DFT results

| Formula | Symmetry | Case | Functional | Result | experiment |
|---|---|---|---|---|---|
| NiCo$_2$Te$_4$ | #141 | neutral interstitial Ni, supercell of 28 atoms | r2SCAN+rVV10 | density of states N(E) averaged over approximately E$_F$ ± 0.4 eV 0.397 states/eV per atom | - |
| Fe2Al | P-3m1 | (0001) surface, 7.6 Å film | MACE-MPA-0 (machine-learned potential) | E$_{surf}$ 2.55 J/m2 | - |
| Sb$_2$Se$_3$ | #14 | freestanding sheet, 1L | vdW-DF-C09 | EA 3.77 eV | Sb2Se3 (Pnma): electron affinity = 4.15 eV |
| BeZn$_2$SSe$_2$ | #44 | - | MACE-MPA-0 (machine-learned potential) | shear modulus (VRH average) 32.36 GPa; isotropic Young's modulus in the Voigt–Reuss–Hill (VRH) scheme 83.49 GPa; VRH Poisson's ratio 0.290; aggregate compressional wave velocity V$_P$ 4.946 km/s; polycrystalline transverse sound velocity 2.689 km/s; θ$_D$ from elastic constants 326.9 K | - |
| NbVAs$_2$Te$_2$ | #15 | - | HSE06 hybrid DFT | net magnetic moment μ 0.29 Bohr magnetons per atom | - |
| Ti$_3$Fe | #223 | - | MACE-MPA-0 (machine-learned potential) | bulk modulus 130 GPa | - |
| ZrNbTe4 | P-3m1 | - | DFT-LDA | density of states N(E) averaged over approximately E$_F$ ± 0.4 eV 0.528 states/eV per atom | - |
| Co$_8$LiZn$_3$Ge$_4$ | #139 | - | PET-OMat-S (machine-learned potential) | shear modulus (VRH average) 65.08 GPa; isotropic Young's modulus in the Voigt–Reuss–Hill (VRH) scheme 170.4 GPa; highest Gamma-point phonon wavenumber of the calculated cell 433.7 cm⁻¹; energy of mixing ΔE$_{mix}$ (reference states: Co$_2$ZnGe and Co$_2$LiGe, both in space group P4/mmm) -26.73 meV atom⁻¹; VRH Poisson's ratio 0.309; aggregate compressional wave velocity V$_P$ 5.282 km/s | - |
| Sr2AgGa | P4/mmm | (110) surface, 10.8 Å film | PET-OMat-S (machine-learned potential) | E$_{surf}$ 0.37 J/m2 | - |
| ScTiTaO$_6$ | #102 | - | DFT (PBEsol) | E$_f$ -3.22 eV atom⁻¹ | - |
| KBa2BiO5 | Immm | (100) surface, 8.6 Å film | DFT (PBEsol) | EA 2.80 eV | - |
| LaYMo$_2$O$_8$ | #119 | - | r2SCAN meta-GGA | density of states N(E) averaged over approximately E$_F$ ± 0.4 eV 0.304 states/eV per atom; spin polarization near the Fermi level 95.19 %; maximum local spin moment 0.528 Bohr magnetons | - |